trigonal Se₄SnV (P3̄m1) by PBE+D3(BJ) => V/N 22.4 Å3/atom
monoclinic AuCrO₂ (C2/m) by PBEsol => max. atomic spin moment ms 2.885 μ_B